hybrid DFT (HSE06) gives the Sc-Al pair (Sc_Zr–Al_Zr) in monoclinic zirconium dioxide [P2_1/c, monoclinic] (charge -1, spin 1/2, about C1 symmetry, nucleus: Al with 6 O at 1.86 to 2.05 Å, part of the defect, 2.05 Å from the atom with the most spin) (remark: this charge is never the stable one) a quadrupole coupling constant CQ(²⁷Al) of 5.04 MHz, a quadrupole asymmetry parameter of 0.70, a Voronoi spin population of the atom of -0.007 electrons, a s-orbital spin population in the atom's PAW sphere of -0.002 electrons, a l = 1 component of the spin population in the atom's PAW sphere of -0.004 electrons and a d-projected spin magnetization within the atom's PAW sphere of -0.001 electrons.
r²SCAN ΔSCF gives a Zr atom (bonded to 6 O at 2.08 to 2.40 Å and 1 F at 2.15 Å; bonded to the added F; 2.8 Å into the orthorhombic Hf0.5Zr0.5O2 from the electrode's outer plane that the polarization points towards) at F on O's site (1.1 Å outside the electrode's outer plane that the polarization points towards) in a stack of o-Hf0.5Zr0.5O2 layer with a TiN(111) electrode on each side (remark: atoms' shifts narrowly missed their lab check; one small model of the interface; includes a wider rearrangement of the stack; atoms move off their sites; the stack's own moments are left out; a final state screened by an electron from the metal, up to 1 eV under the poorly screened one; the oxide's binding energies are probably too high) a Zr 3d core-level shift relative to the free ZrF4 molecule (solid BE from EF, molecular BE from E_vac) of -9.28 eV.
DFT-PBEsol gives the S interstitial (S_i) in magnesium oxide [Fm-3m, cubic] (minimum-energy geometry along the jump path) (remark: a rival form or path lies close; not checked against measurements) a P_min (q = +2, EF at VBM), lowest principal value of the elastic dipole tensor Pij (P > 0 for expansion) of 17.8 eV, an elastic dipole tensor, middle principal component, q = +2, EF at VBM, positive if the defect expands the lattice of 32.1 eV and a P1 in the +2 charge state for EF = Ev (elastic dipole principal values ordered P1 ≥ P2 ≥ P3, positive for dilatation of the crystal) of 38.3 eV.
DFT (r2SCAN) predicts that Ge_db + F (site back-bonded to three Ge) near the interface of a GeO2 film on a Ge(001) substrate (in the germanium, 0.8 Å away from interface 1) (remark: one site in one model; shallow levels aren't counted; a lower structure may be missing) has an equilibrium charge state for any Fermi level position in the Ge gap of 0.00 e.
r²SCAN molecular dynamics gives the recoil ejection of GeCl from the surface of surface obtained by adding 0.8 HCl units per nm² to clean Ge(100) with p(2×2) dimer buckling (center-of-mass impulse on GeCl along the outward normal, with its Ge atom 2.04 Å below the highest atom and 3 Ge-Ge bonds to the substrate, cell area 1.28 nm², T = 0 K) (remark: this method missed its lab check on differences between elements' cohesive energies; a weaker kick sends it skimming sideways, and might free it in the end; the threshold for a recoil of one of its atoms alone could be quite different) a minimum recoil energy for ejection of 6.54 eV and a ratio of threshold recoil energy to frozen-atom removal energy of 1.35.
DFT (LDA) gives polar orthorhombic (Pca21) Hf0.5Zr0.5O2 with Sr on 6.25% of the cation sites and compensating vacancies on 3.12% of the O sites ((001) film at -2% biaxial strain, one quasi-random Hf15Zr15Sr2O62 cell, lowest unconstrained path found for polarization reversal in 32 formula units) (remark: not checked against measurements; the path passes a structure below both polar states) a polarization switching barrier of 13.2 meV per formula unit.
hybrid DFT (HSE06) gives a Hf atom (bonded to 1 H at 1.86 Å and 6 O at 2.00 to 2.52 Å; bonded to the added H; 0.9 Å into the amorphous SiO2 from the SiO2/Hf0.5Zr0.5O2 interface nearest the channel's lower face) at interstitial H (charge -1; 1.8 Å into the amorphous SiO2 from the SiO2/Hf0.5Zr0.5O2 interface nearest the channel's lower face) in a stack of Hf0.5Zr0.5O2/SiO2/(001) Si heterostructure (remark: one small model of the interface) a q_Hf (IAO, ground state) of 1.51 e.
DFT (r2SCAN) predicts that an In atom (with a share of the trapped electrons; neighbours O at 2.14, 2.15, 2.19 and 2.43 Å; nearest metal Zn at 2.61 Å; 1.64 Å from the defect) at an O vacancy (charge 0; the missing O was bonded to 1 In and 3 Zn; nearest metals Zn at 1.6 Å, In at 1.6 Å, Zn at 2.2 Å, Zn at 2.8 Å and In at 3.3 Å) in amorphous In-Zn oxide (In:Zn = 1:2) (remark: not checked against measurements; a learned potential made the glass; it may ionize in a larger cell; with the core hole its sign may differ) has an initial-state In 1s core-level shift (CLS) from the mean In binding energy in the defect-free film of 0.22 eV and an In 1s binding energy shift in the initial-state approximation, relative to the same atom without the defect of -0.17 eV.
PBEsol with a finer k-mesh on r²SCAN+rVV10 geometries gives the HfN/Al0.75Y0.25N/HfN stack in short circuit ((0001)-oriented wurtzite film, N-terminated (111) electrodes) (single-domain film of 8 cation layers, zigzag-chain ordering of the minority cation, abrupt interfaces, rocksalt HfN coherently strained to the film) (remark: the same calculation in HSE06 missed its lab check; an electrode reconstructed) a φBn at the interface where P points from the electrode into the film of 2.12 eV, an n-type Schottky barrier with polarisation pointing towards the interface of 1.39 eV, a hole injection barrier at the electrode from which the polarization points away of 0.65 eV and a depth of the valence-band maximum below the electrode Fermi level (P toward the interface) of 1.38 eV.
rev-vdW-DF2 predicts that Si2H6 adsorbed on the Si-terminated Mo3Si(110) surface pre-covered by 14.8 F nm⁻² (periodic surface cell of 1.35 square nanometres) (remark: the surface itself rearranges; the layer rearranges into a lower form than its reference; it may split as it lands; may include a further rebuilding of the surface) has a Si–H bond length in the adsorbate of 1.49 angstrom and a Si-Si bond length of the adsorbed species of 2.35 angstrom.
LC-ωPBE-D3(BJ)/SMD//B3LYP-D4 gives the scission of the Si-N bond of Si(NH2)2(OH)-NHSiH3 (a Si3N4 model cluster) by HF2⁻ in aqueous solution (6 additional explicit water molecules, 1 M etchant, associative mechanism) (remark: this method missed its lab check) a relative Gibbs energy of the post-reaction complex (25 °C, separated reactants as zero) of -62.7 kJ/mol.
LAK with a full core hole on r²SCAN geometries predicts that an O atom (of a hydroxyl; neighbours Ga at 1.89 Å (which has 4 O), Ga at 1.89 Å (4 O); H at 1.048 Å; 1.05 Å from the defect) at interstitial H (charge +1; as a hydroxyl; nearest metals Ga at 2.2 Å, Ga at 2.3 Å, Ga at 2.6 Å, Ga at 2.8 Å and Ga at 3.4 Å) in non-crystalline Ga-Zn oxide of metal composition Ga:Zn = 2:1 (1 eV broadening, energies calibrated against the measured ZnO peak) (remark: not checked against measurements; a learned potential made the glass) has a maximum cross-section σ_max of the 1st of 2 O K-edge absorption peaks of 1.12 Mb and an O K-edge absorption cross section at the 2nd of 2 peaks of 1.17 Mb.